Computed values

Within r2SCAN meta-GGA, Ru2GaAl [P4/mmm] is found to have a ρ(300 K) of 9 uOhm cm. rock-salt ScSe [Fm-3m] (-1% biaxial strain in the (001) plane) was studied in r2SCAN meta-GGA (remark: without LO-TO splitting), where its ω_max(Γ) equals 254 cm^-1. Within PET-OMAD-S (machine-learned potential), K₂MgSnTe₄ [I4̄2m] is found to have a mean atomic volume of 33 Å³ per atom. CdMgZnSSe₂ [Cc] (+0.75% axial strain in the [010] direction) was studied in DD-r2SCANH, where its computed direct gap Eg,dir equals 3.270 eV. Rh₃CuAl₄ [P4/mmm] was studied in WC, where its density of states within about 0.2 eV of the Fermi energy equals 0.228 states/eV per atom. Within HSE06 hybrid DFT, Ba₃CoN₂O [P4/mmm] is found to have a net magnetic moment μ of 0.4 μ_B/atom. Within HSE06 hybrid DFT, Ge3S2Se2Te2 [P3m1] (on the lattice of Sn3S2Se2Te2) is found to have a computed band gap Eg of 0.0 eV. SbScSe₂Te [Cm] was studied in HSE06+D3(BJ), where its computed band gap Eg equals 0.9 eV. Within EV93, Bi2ScAlO6 [R-3] is found to have an electron effective mass of 0.53 m₀. Within WC, MgSc₃Mn₂ [P4/mmm] (remark: doubtful: it includes the strain energy of another functional's geometry) is found to have a formation energy of 0.0 eV/atom. TlGa₄AlSb₆ [P3m1] was studied in DFT-LDA, where its bulk modulus B0 equals 52 GPa. Within DFT (PBEsol), Cu2In3 [P-3m1] is found to have a lowest optical phonon frequency at Γ (imaginary shown as negative) of 70.12 cm^-1. Within vdW-DF3-opt1, PdNi₂Zn₃ [P4/mmm] is found to have a density of states within about 0.4 eV of the Fermi energy of 0.371 states/eV per atom. Within RPA@r2SCAN, MoMn₂Si [Fm3̄m] is found to have a formation energy of -0.2 eV/atom. Within DFT (PBEsol), Rb₂K₂SeS [Pmn2₁] (+0.5% isotropic strain within the (010) plane) is found to have a static relative permittivity of 9. Within DFT (PBEsol), Ag₃Co [I4/mmm] (remark: not the ground state) is found to have a density of states within about 0.2 eV of the Fermi energy of 1.199 states/eV per atom, a mean Fermi velocity ⟨vF⟩ of 2.117 10⁵ m/s, a spin polarization near the Fermi level of -76.88 %, a polycrystalline shear modulus in the Voigt-Reuss-Hill approximation of 40.55 GPa, an aggregate Young's modulus Y (VRH) of 110.1 GPa and an elastic stiffness c11 of 154.7 GPa. Cu₃Pt [Pm3̄m] was studied in EAM (force field), where its mean atomic volume equals 12 Å³ per atom. ZnHg₂Cu₃ [P3̄m1] was studied in DFT (PBEsol) (remark: without LO-TO splitting), where its ω_max(Γ) equals 172 cm^-1. Within MACE-MPA-0 (machine-learned potential), Ca₂RuN₂ [I4/mmm] is found to have a formation energy of -0.6 eV/atom. Within WC, Si₂CGe [P4̄m2] (-1.5% axial strain in the [100] direction) is found to have a computed band gap Eg of 0.0 eV. HfZrCN [Pmn2₁] was studied in BEEF-vdW, where its density of states within about 0.2 eV of the Fermi energy equals 0.238 states/eV per atom. KNaSrSn [F4̄3m] was studied in r2SCAN meta-GGA, where its mean atomic volume equals 33 Å³ per atom. ScIn₂N₃ [Imm2] was studied in DFT (PBEsol), where its transverse elastic wave velocity in the polycrystal equals 2.805 km/s and its θD from elastic constants equals 380.6 K. Within HISS, ordered AlP₀.₆As₀.₄ [Imm2] is found to have a computed direct gap Eg,dir of 2.342 eV.